Calculations on the gas-phase protolysis TiHF3 + H2 → TiH2F2 + HF with ωB97X-D3(BJ) yield a length of the reacting Ti–F bond in the first reactant of 1.75 Å, a Mayer bond order in reactant 1 of the Ti–F bond involved in the reaction of 0.98, a Hirshfeld charge of Ti in the first reactant of 0.75 e, a H–H distance of the second reactant's reacting bond of 0.76 Å and a Mayer bond order of the reacting H–H bond in the second reactant of 1.00.
Calculations on an intermediate in the gas-phase ligand-exchange reaction ZrF₄ + TiCl₄ → ZrClF₃ + TiCl₃F (on the singlet surface, new bonds made with the old ones still present) with ωB97X-D3(BJ) yield a Ti–F separation for the bond created by the reaction of 2.05 Å and a Mayer bond order for the titanium–fluorine bond established in the course of the reaction of 0.40.
Calculations on the homogeneous gas reaction TiF₄ + GeH₂ → Ti(GeH₂F)F₃ (bond insertion) with ωB97X-D3(BJ) (remark: the bond is only partly broken in the product) yield a distance in the product between the formerly bonded Ti and F atoms of 2.09 Å, a Mayer bond order (MBO) of the cleaved Ti–F bond in the product of 0.35, a Ti-Ge distance in the product (new bond) of 2.52 Å, a MBO(Ti–Ge) for the new bond in the product of 0.87, a Ge-F distance in the product (new bond) of 1.90 Å and a MBO(Ge–F) for the new bond in the product of 0.54.